Simulation summary

* TiSn₃O₅ (P2₁/c, no. 14): r²SCAN+rVV10 heat of formation -2.04 eV/atom
* Sr₇Fe₂Al₂Ti₄As₂O₁₇ (I4/mmm, no. 139): DFT (r2SCAN) heat of formation -2.98 eV/atom